MgInAlO4 in Cm, Cd substituting for Al (4-fold site), 1 in 4
functional: SevenNet-l3i5 (machine-learned potential)
substitutional energy: 4.78 eV

RuO₂ in No. 205, Si-for-Ru substitution, 1-in-8 replacement
functional: DFT (r2SCAN)
substitutional energy: -2.78 eV